DFT results

## ilmenite zinc tin trioxide, +3% biaxial strain parallel to (0001), zero out-of-plane strain
r²SCAN results
mean distance to the closest neighbouring atom: 2.065 angstrom
shortest Sn–neighbor distance in the first coordination shell: 2.079 angstrom
first-shell Sn bond distance (max.): 2.137 angstrom

## TiTa2NbC4 (titanium tantalum niobium carbide) in #123
r2SCAN+rVV10 results
computed band gap: 0.00 eV

## intermetallic SrCuSn in #194
PET-MAD-S 1.6 (machine-learned potential) results
mean atomic volume: 27.1 A^3/atom

## intermetallic Zn2In in #63
HSE12 results
remark: doubtful: the cell is unstable against strain in DFT
K0: 59 GPa

## AlNb4C2As in #187
rVV10 results
remark: doubtful: it includes the strain energy of another functional's geometry
E_form: -0.53 eV atom⁻¹

## KMg4Sb3 (potassium magnesium antimonide) in #123
r²SCAN results
remark: without LO-TO splitting
highest-frequency Γ mode without LO–TO splitting: 280 cm^-1

## Nb2TaSiC4 in #156
GGA-PBEsol results
K0: 208 GPa

## V4AuC2S in P-6m2
r2SCAN+D3(BJ) results
mean atomic volume: 11.6 A^3/atom

## Sc4PAsSb2 in #10
r2SCAN+SOC results
density of electronic states g(E) within roughly 0.4 eV on either side of the Fermi level: 0.189 states/eV per atom

## HfZrBi in I4/mmm
r²SCAN results
E_form: -0.24 eV atom⁻¹

## AlGa2N2P in #8
r²SCAN results
mean atomic volume: 13.6 A^3/atom

## CuGe2P3 in Imm2
PET-OMAD-S (machine-learned potential) results
E_form: -0.11 eV atom⁻¹

## Al4GaAs2P3 in #119
GGA-PBEsol results
remark: doubtful
effective mass of electrons: 0.35 m_e

## IrCdRbBr5Cl in #1
GGA-PBEsol results
average electronic part of the relative permittivity: 3.663
mean long-wavelength refractive index: 1.914

## Zn2Mg2STe3 in #8
r2SCAN+D3(BJ)-ATM results
effective mass of electrons: 0.21 m_e

## AsSeCl in #11
HSE06+D3(BJ) results
E_form: -0.38 eV atom⁻¹

## intermetallic HfAu5 in #189
HSE results
E_form: -0.30 eV atom⁻¹

## IrNi2MgB in P4/mmm, on the lattice of IrNi2InB
vdW-DF-C09 results
density of electronic states g(E) within roughly 0.2 eV on either side of the Fermi level: 0.265 states/eV per atom
maximum site-projected spin moment: 0.000 μB

## 2H delafossite copper(I) aluminate
optB88-vdW results
lowest zone-centre optic mode frequency (negative when imaginary): 72.38 cm^-1

## TaRu3 in P63/mmc
SevenNet-l3i5 (machine-learned potential) results
remark: without LO-TO splitting
highest-frequency Γ mode without LO–TO splitting: 205 cm^-1

## antifluorite dipotassium sulfide, under uniaxial strain of +3% in the [111] direction
HSE06@PBE results
computed band gap: 3.30 eV

## LiTl4F5 (lithium thallium fluoride) in #87
GGA-PBEsol results
static dielectric constant ε0: 24.4

## CdZnGe2Sb4 in I-4
r²SCAN results
E_form: -0.03 eV atom⁻¹

## Hg2CdS2Se in #160
GGA-PBEsol results
E_form: -0.32 eV atom⁻¹

## intermetallic Hf2VIn in #123
GGA-PBEsol results
density of electronic states g(E) within roughly 0.2 eV on either side of the Fermi level: 1.044 states/eV per atom
mean Fermi velocity ⟨vF⟩: 2.889 10⁵ m/s
arithmetic mean of the Voigt and Reuss shear moduli: 48.87 GPa
polycrystalline Young's modulus (Hill): 129.3 GPa
second-order elastic constant C11: 164.0 GPa
second-order elastic constant C12: 108.6 GPa

## AuBiF4 (gold bismuth fluoride) in #141
HSE12s results
second-order elastic constant C44: 19.87 GPa

## TiZrB2 (titanium zirconium boride) in #38
GGA-PBEsol results
resistivity ρ at 300 K: 24.1 uOhm cm

## Co2PtPdSi2 (cobalt platinum palladium silicide) in #99, under uniaxial strain of +1.5% in the [110] direction
PET-OMat-S (machine-learned potential) results
mean atomic volume: 13.0 A^3/atom

## intermetallic Hf2TiAl in #225
GGA-PBEsol results
mean atomic volume: 18.7 A^3/atom

## L12 Pd3Ti, -2% isotropic strain within the (001) plane
GGA-PBEsol results
remark: without LO-TO splitting
highest-frequency Γ mode without LO–TO splitting: 236 cm^-1

## intermetallic Mn2FeIn in #216
GGA-PBEsol results
remark: not the ground state
K0: 159 GPa

## BaInP in P3m1
PET-OMAD-S (machine-learned potential) results
arithmetic mean of the Voigt and Reuss shear moduli: 20.33 GPa
polycrystalline Young's modulus (Hill): 51.14 GPa
second-order elastic constant C11: 64.29 GPa
second-order elastic constant C12: 18.91 GPa
second-order elastic constant C13: 26.15 GPa
second-order elastic constant C33: 47.08 GPa